crystal; symmetry; case; method; result; measured
AuNaRb3ICl2; Pm, #6; under +2.25% shear between [100] and [010]; DSH+SOC; calculated lowest direct band-gap energy E_dir 4.798 eV; -
tetragonal hafnium(IV) oxide; -; +1.2% equibiaxial strain in (100); HISS; "calculated lowest direct band-gap energy E_dir 7.181 eV; strain energy Es 3.111 meV per atom; mean in-plane normal stress in the tension-positive convention 3.676 GPa"; unstrained HfO2 (phase not stated): smallest direct gap 5.9 eV